First-principles data

We ran r2SCAN on NASICON-type Na4Zr2Si3O12 and found that its closest Si–O contact distance is 1.63 angstrom, its closest Zr–O contact distance is 2.04 angstrom and its closest Na–O contact distance is 2.44 angstrom.